VCu3P2 [P4/nmm, #129]; r²SCAN+rVV10; E_form: -0.21 eV per atom
MgCdAs8 (011) [P-1, #2]; r²SCAN+rVV10; E_vac − EF: 4.55 eV
Ta3Fe2Si [P-1]; r²SCAN; crystal density: 13.06 g/cm3; energy relative to the most stable decomposition products: 16 meV atom⁻¹; atomization energy per atom: 6.66 eV per atom; DOS at the Fermi level: 0.50 per eV per atom
VBrF2 [I41/amd]; a test of r²SCAN+U's magnetic order (no splitting calculated) (remark: not an altermagnet); HSE06-calculated average altermagnetic (AM) splitting of opposite-spin bands: 0.000 eV
SiOS [I2_12_12_1, #24]; diffusion Monte Carlo on cohesion (with LDA's fixed nodes); cohesive energy E_coh from diffusion quantum Monte Carlo: 5.26 eV per atom
Ta5NbC4 [C2/m, #12]; r²SCAN; theoretical VBM–CBM gap: 0.00 eV
NbFeB2 [Amm2, #38]; GGA-PBEsol; crystal density: 7.30 g/cm3; energy relative to the most stable decomposition products: 161 meV atom⁻¹; DOS at the Fermi level: 0.48 per eV per atom
Na2BeSiO4 [I-4]; r²SCAN; E_form: -2.67 eV per atom
SrMnN2 [P2_1, #4]; r²SCAN; E(lowest non-altermagnetic order) − E(lowest altermagnetic order): -200.1 meV per magnetic atom
K4Re2OCl10 [I4/mmm]; r²SCAN+rVV10; bulk modulus B0: 21 GPa
BaFe2As2 (Ba122) [I4/mmm, #139], double counting: fixed, bands: r2scan, kelvin: 600; r²SCAN+DMFT at 600 K with a fixed double counting, paramagnetic; band gap of the paramagnetic state from DMFT: 0.0 eV; largest screened local moment along one axis from paramagnetic DMFT: 1.28 μB; largest DMFT instantaneous local moment m_inst along the spin quantisation axis: 2.21 μB; vs experiment: BaFe2As2 (phase not stated): band gap 0 eV (a metal, no gap)
Li10MnO6 [Pc]; r²SCAN+U; crystal density: 2.45 g/cm3; energy relative to the most stable decomposition products: 44 meV atom⁻¹